DFT results

formula	case	method	remark	adsorption energy (negative if bound) [eV]
CH2F2 adsorbed on α-cristobalite SiO2(101) with 2.4 OSiMe3 and 2.4 OH per nm²	coverage 0.61 per nm², intact	ωB97M-V//r²SCAN+rVV10	not checked against measurements; one of several forms of this termination	-0.46
bare m-HfO2(-111) with adsorbed Si2Cl6	undissociated, 0.76 molecules/nm²	rev-vdW-DF2//r²SCAN+rVV10	not checked against measurements; at best metastable, as a reacted form is lower in r2SCAN+rVV10	-2.01
AlMe2Cl adsorbed on amorphous Al2O3 with 7.2 OH per nm²	undissociated, 0.90 molecules/nm²	RPBE-D3//r²SCAN+rVV10	not checked against measurements; one small patch, and a learned potential made the glass; counts from the monomer, though the vapour can be largely dimers; the surface is metastable, as it has a lower form; a bond of the surface opens	-1.88
iPrOH adsorbed on bare Si(100), with buckled dimers (p(2×2))	undissociated, 0.85 molecules/nm²	HSE06-D3//r²SCAN+rVV10	the same calculation in r2SCAN+rVV10 missed its lab check	-1.43
SiH4 adsorption complex on clean Mo(110)	undissociated, 0.89 molecules/nm²	r²SCAN+rVV10	this method missed its lab check; partly dissociated, with a bond stretched by over 18%; at best metastable, as a reacted form is lower in r2SCAN+rVV10	-2.78